Simulation summary

Compound & Space group & Functional & Result \\
\hline
1:2 ordered perovskite Ba$_3$CaNb$_2$O$_9$ & - & r2SCAN & rate of change of the band gap with pressure 10.1 meV/GPa; theoretical volume deformation potential of the band gap a$_V$ -1.31 eV; theoretical volume deformation potential of the minimum direct band gap -2.15 eV; bulk modulus under hydrostatic loading 130 GPa \\
monoclinic C$_5$H$_9$LiO$_2$ & P2$_1$/c & r2SCAN+rVV10 & rate of change of the band gap with pressure 29.0 meV/GPa; theoretical volume deformation potential of the band gap a$_V$ -0.36 eV; theoretical volume deformation potential of the minimum direct band gap -0.36 eV; bulk modulus under hydrostatic loading 12.6 GPa \\
monoclinic Cu$_2$SnF$_8$ & C2/m & r2SCAN & rate of change of the band gap with pressure -20.3 meV/GPa; theoretical volume deformation potential of the band gap a$_V$ 1.08 eV; theoretical volume deformation potential of the minimum direct band gap 1.44 eV; log-log slope of magnetic moment versus volume -0.01; bulk modulus under hydrostatic loading 53.2 GPa \\
monoclinic CsMnPO$_3$F$_3$ & P2$_1$ & r2SCAN+U & rate of change of the band gap with pressure -31.9 meV/GPa; theoretical volume deformation potential of the band gap a$_V$ 1.01 eV; theoretical volume deformation potential of the minimum direct band gap 0.99 eV; log-log slope of magnetic moment versus volume 0.05; bulk modulus under hydrostatic loading 31.7 GPa \\